* PbP2O6 (P21/c), neutral interstitial hydrogen (H(i)), cell size N_atoms = 72: vdW-DF net magnetic moment of the simulation cell (spin only) 1 Bohr magnetons, largest single-site spin moment (m_max) 0.571 Bohr magnetons
* Sc2MnTeO8 (Cmmm), neutral antisite manganese on the scandium sublattice (MnSc), cell size N_atoms = 24: LDA+U net magnetic moment of the simulation cell (spin only) 10 Bohr magnetons, largest single-site spin moment (m_max) 3.634 Bohr magnetons
* Sn3GeS3Se5 (P3m1), neutral selenium monovacancy (VSe) (site 3 of 5), cell size N_atoms = 48: rVV10 net magnetic moment of the simulation cell (spin only) 0.097 Bohr magnetons, largest single-site spin moment (m_max) 0.014 Bohr magnetons
* lanthanum(III) tungstate (La2W3O12) (C2/c), cadmium incorporated on the lanthanum sublattice (CdLa), 1 of 4 replaced: revTPSS net magnetic moment of the simulation cell (spin only) 1 Bohr magnetons, largest single-site spin moment (m_max) 0.510 Bohr magnetons
* Rb2Li2ThO4 (C2/m), N substituting for O (4-fold site), 1 in 16: r2SCAN+D4 net magnetic moment of the simulation cell (spin only) 1 Bohr magnetons, largest single-site spin moment (m_max) 0.687 Bohr magnetons
* hexagonal β-CuCNS, zinc incorporated on the carbon sublattice (ZnC), 1 of 8 replaced: DFT-LDA net magnetic moment of the simulation cell (spin only) 1.963 Bohr magnetons, largest single-site spin moment (m_max) 1.405 Bohr magnetons
* MnGeN2 (Pna21), Sb substituting for Ge, 1 in 8: HISS net magnetic moment of the simulation cell (spin only) 1 Bohr magnetons, largest single-site spin moment (m_max) 4.256 Bohr magnetons
* SrPdF6 (R-3), neutral fluorine monovacancy (VF), cell size N_atoms = 32: GGA-PBEsol net magnetic moment of the simulation cell (spin only) 1 Bohr magnetons, largest single-site spin moment (m_max) 0.555 Bohr magnetons
* TiPtSi (Pnma), manganese incorporated on the platinum sublattice (MnPt), 1 of 8 replaced: DFT-LDA (remark: doubtful: the moment doesn't fit the electron count, so bands are partly filled on this k-mesh) net magnetic moment of the simulation cell (spin only) 2.166 Bohr magnetons, largest single-site spin moment (m_max) 1.762 Bohr magnetons
* reidite (zirconium(IV) silicate), iridium incorporated on the silicon sublattice (IrSi), Ir doping level: 25%: r2SCAN meta-GGA net magnetic moment of the simulation cell (spin only) 1 Bohr magnetons, largest single-site spin moment (m_max) 0.657 Bohr magnetons
* AgCN4H4 (P-1), neutral H interstitial, 40-atom cell: TASK net magnetic moment of the simulation cell (spin only) 1 Bohr magnetons
* In4Ga2AsSb5 (P3m1), neutral Sb-on-In antisite (site 1 of 4), 36-atom cell: r2SCAN+rVV10 (remark: doubtful) net magnetic moment of the simulation cell (spin only) 0.222 Bohr magnetons, largest single-site spin moment (m_max) 0.050 Bohr magnetons